First-principles data

A freestanding sheet of SiGe5P6 was studied in revTPSS, where its energy of mixing from GeP and SiP as such sheets equals 2.216 meV/atom.